Simulation summary

A neutral Sb atom on Ge's site in 2×1-reconstructed clean Ge(001) surface at −3.0% biaxial in-plane strain (A = 1.20 nm² per surface cell) was studied in r2SCAN+rVV10 (remark: the reference has a trapped carrier, so it depends on that one's depth), where its mean length of the Sb atom's bonds to the host (in the ninth atomic layer) equals 2.59 Å.